Compound; Symmetry; Case; Functional; Electronic DOS in a window of about ±0.2 eV centered on the Fermi energy [states/eV per atom]
Si5C3Ge2; Imm2; +3% (001) biaxial strain; PBE+D3(BJ); 0.093